{"formula": "Sr8Sb5S", "sg": "#82", "xc": "GGA-PBEsol", "average DOS within approximately ±0.4 eV of the Fermi level [states/eV per atom]": 0.525}
{"formula": "TiNb3CN3", "sg": "#221", "case": "neutral Nb-on-Ti antisite, 32-atom supercell, referenced to the pure elements", "xc": "r²SCAN", "ΔEf [eV]": 1.48}
{"formula": "ordered Sn0.1875Ge0.1875Si0.625", "sg": "#8", "xc": "r²SCAN", "a [Å]": 14.99, "b-axis length [Å]": 3.999, "lattice constant c [Å]": 13.87}
{"formula": "delta-MoN", "sg": "#186", "xc": "r2SCAN+rVV10", "average DOS within approximately ±0.4 eV of the Fermi level [states/eV per atom]": 0.363}
{"formula": "Au3Sb2", "sg": "#14", "case": "Ga-on-Au substitution (6-fold site), 1-in-18 replacement", "xc": "HSE", "average DOS within approximately ±0.4 eV of the Fermi level [states/eV per atom]": 0.312}
{"formula": "NdTe3", "sg": "#63", "case": "2D slab, 1 layer thick", "xc": "HSE06+D3(BJ)", "theoretical energy band gap [eV]": 0.00}
{"formula": "Ag5In4", "sg": "#2", "case": "(001) facet, 8.8-Å-thick slab", "xc": "r²SCAN", "E_surf [J/m2]": 0.70}
{"formula": "Rb6HgS4", "sg": "#186", "case": "Br-on-S substitution (8-fold site), 1-in-16 replacement", "xc": "PET-OMat-S (machine-learned potential)", "substitutional energy [eV]": -1.03}